First-principles data

When monoclinic Ge2ZrSnO6 in Pm, #6 is calculated with DFT-PBEsol, the avg. 1NN shell distance (Ge site) is 1.902 Å.
We ran DFT-PBEsol on monoclinic AuAgGe4P4 in P2/c, #13 and found that its avg. 1NN shell distance (Ge site) is 2.442 Å.
When monoclinic ordered GeS0.5Se0.5Te in P2, #3 is calculated with DFT-PBEsol, the avg. 1NN shell distance (Ge site) is 2.412 Å.
We ran DFT-r2SCAN on Y2Ge3Si2 in C2/m and found that its avg. 1NN shell distance (Ge site) is 2.930 Å.